At the HSE level, a Zr substitutional on Al in tetragonal InAlP₂ (P-4m2) shows a distance from the Zr atom to its nearest neighbour, P (charge +1) of 2.53 Å, a displacement of the Zr atom from the lattice site (charge +1) of 0.01 Å, a distance from the Zr atom to its nearest neighbour, P (charge 0) of 2.54 Å, a displacement of the Zr atom from the lattice site (charge 0) of 0.01 Å, a distance from the Zr atom to its nearest neighbour, P (charge -1) of 2.55 Å and a displacement of the Zr atom from the lattice site (charge -1) of 0.02 Å.